First-principles data

α-PdBi2, r2SCAN structure, axes b < c < a / PBEsol + Boltzmann transport with a constant mean free path (remark: the same calculation in r2SCAN missed its lab check) / Hall carrier concentration nH at 295 K (from the magnitude of the mean RH) 2.68 ×10²² cm⁻³ / Hall mobility per nm of mean free path at 295 K 1.33 cm2/V·s
the aqueous cleavage of the Si-N bond of Si(NH2)3-NHSiH3 (a cluster model of silicon nitride) by HF with H3PO4, 3 further explicit waters, etchant at 1 mol/L, its parts already together, associative path / ωB97M-V/SMD//B3LYP-D4 (remark: this method missed its lab check; in ωB97M-V/SMD it lies below a neighboring minimum, so is no barrier from that side) / relative free energy of the second transition structure (H transfer) at 25 °C, with the sum of the isolated reactants set to zero -73.6 kJ mol⁻¹ / ΔG(TS4) vs. separated reactants (H transfer, 25 °C) -99.2 kJ mol⁻¹
dipolar dissociation (DD) channel e⁻ + CFClI2 → I⁻ + [CFClI]⁺ + e⁻ (gas phase) / ωB97M-V//ωB97X-D3(BJ) (remark: not checked against measurements) / thermochemical threshold at 0 K 6.70 eV
clean a-Al2O3 slab, Cl atom (in Cl2Si; bonded to Si; one of 2 alike) of reacted SiCl4 (split into Cl2Si (on O) and 2 × Cl (on Al)), coverage 0.90 per nm² / HSE06 ΔSCF on r2SCAN+rVV10 geometries (remark: not checked against measurements; one small patch, and a learned potential made the glass; other products may be lower) / ΔEB(Cl 2p3/2) relative to Si-bonded Cl in SiCl4 gas -0.20 eV
F2 adsorbate on non-crystalline InGaZnO4 with an areal density of 6.9 OH groups per nm², coverage 0.86 per nm², reacted: split into F (on Ga and Zn) and F (on Ga), 1 F-F bond opened / ωB97M-V//r2SCAN+rVV10 (remark: not checked against measurements; one small patch, and a learned potential made the glass; the surface is metastable, as it has a lower form) / reactive adsorption energy from the gas (negative if exothermic) -3.75 eV
otherwise H-saturated Si(111), reaction SiH3CH3(g) → SiH2CH3* + H* (dissociative adsorption) at two neighbouring top atoms (bare Si and bare Si), 1.15 nm² cell / transition-state theory on rev-vdW-DF2//r2SCAN+rVV10 (remark: r2SCAN+rVV10 missed its lab check on barriers) / log rate (base 10, s⁻¹ per free site) with the gas at 1 Torr as the initial state, at 400 °C 4.3 / log rate (base 10, s⁻¹ per free site) with the gas at 1 Torr as the initial state, at 600 °C 3.8 / log rate (base 10, s⁻¹ per free site) with the gas at 1 Torr as the initial state, at 800 °C 3.6 / log rate (base 10, s⁻¹ per free site) with the gas at 1 Torr as the initial state, at 1000 °C 3.4 / log k (base 10, s⁻¹) referenced to the adsorbed state, T = 400 °C 10.9 / log k (base 10, s⁻¹) referenced to the adsorbed state, T = 600 °C 11.1
β-Si3N4(0001) with 6.0 NH2 and 6.0 NH per nm², etch step (*N)2(*NH)SiF + COF2(g) → (*N)2SiF2 + *NH(COF) (COF2 breaking the Si-N back bond (to *NH)), 1.50 nm² cell / rev-vdW-DF2//r2SCAN+rVV10 (remark: r2SCAN+rVV10 missed its lab check on barriers) / E(TS) − E(adsorbed state) 2.47 eV / ΔETS (relative to the separated reactants) 2.18 eV / activation barrier in the reverse direction 0.49 eV / largest cumulative energy rise between any state and a later one on the reaction pathway 2.47 eV
ISF on (111) in a chemically disordered fcc Ag0.917Mg0.083 alloy, without segregation / DFT (r2SCAN) (remark: this method missed its lab check) / stacking fault energy (SFE) 12.8 mJ/m²
HI on the Si-terminated tetragonal MoSi2(112) surface at an initial O coverage of 14.5 atoms/nm², 1.24 nm² cell / rev-vdW-DF2 (remark: this method missed its lab check on clean surfaces; the surface itself rearranges; the layer has a lower arrangement that the search missed; may include a further rebuilding of the surface) / adsorbate binding energy (negative = attractive) -0.67 eV
cubic BAs [F-43m], Mo-for-B substitution (MoB), charge -1, no free-carrier scattering, 1e20 defects/cm³ / PBEsol (partly with r2SCAN force constants) + T-matrix and Boltzmann transport (remark: the same calculation in r2SCAN missed its lab check on dopants that give free carriers; from a small supercell, whose images affect the defect strongly) / avg. phonon-defect scattering rate (ΔM only, f = 1.5 THz) 0.40 ns⁻¹ / avg. phonon-defect scattering rate (ΔM only, f = 2 THz) 1.6 ns⁻¹ / avg. phonon-defect scattering rate (ΔM only, f = 3 THz) 20 ns⁻¹ / avg. phonon-defect scattering rate (ΔM only, f = 4 THz) 82 ns⁻¹ / avg. phonon-defect scattering rate (ΔM only, f = 6 THz) 26 ns⁻¹ / avg. phonon-defect scattering rate (ΔM only, f = 8 THz) 26 ns⁻¹
reaction Mo(N(CH3)2)* + H* → Mo* + HN(CH3)2* on Mo(321) / rev-vdW-DF2 (remark: this method missed its lab check; the saddle is only one stage's, and another may be higher; the barrier may be too low, as DFT didn't follow the whole path; DFT didn't follow the whole path) / ΔE‡ from the separately adsorbed reactants 1.50 eV
AbA BcB CaC AbA BcB CaC AbA BcB-stacked 8-layer WSe2, sites lettered from the bottom, anions in capitals / r2SCAN+rVV10 (remark: not checked against measurements) / atom-averaged electrostatic potential of layer 8 minus that of layer 7 (counting from the bottom) -54.3 mV / number of electrons transferred per unit area from layer 7 to layer 8 above it 1.48 ×10¹² cm⁻²
gaseous (tert-butylimido)tris(dimethylamido)tantalum (Ta(NtBu)(NMe2)3), N atom (bonded to 2 C and Ta; one of 3 alike), isolated molecule / r2SCAN on r2SCAN+rVV10 geometries / atoms-in-molecules (AIM) charge on N in the ground state -1.29 e / Bader charge of N with the core hole (hole charge included) -1.19 e
O_i defect in amorphous Ga-Zn oxide, cation ratio Ga:Zn = 1:2, at a site where it rests at charge 0 as a peroxide ion, with O bonded to Zn at 1.97 Å, Ga at 2.21 Å, Zn at 2.24 Å, and O bonded to Zn at 1.93 Å, Zn at 2.00 Å / hybrid DFT (HSE06) (remark: a learned potential made the glass; not checked against measurements, and a related check on crystals missed; the RPA puts such levels lower in energy; one site in one model; includes a lasting rearrangement of the glass) / (0/2−) CTL below the CBM 1.15 eV
conversion of the ring species cyclo[CCHCH(O)CH2CH2CH]* to cyclo[CCCH2CH2CH(O)CH]* with release of H* onto W(110) / RPBE//rev-vdW-DF2 (remark: not checked against measurements) / reaction energy with each species adsorbed separately -0.91 eV
AlN (wurtzite), Sc content 27.1% of cation sites, (0001) film at -1% biaxial strain, one quasi-random Al35Sc13N48 cell / DFT (r2SCAN) (remark: not checked against measurements) / c-axis longitudinal speed of sound under open-circuit conditions 9.48 km/s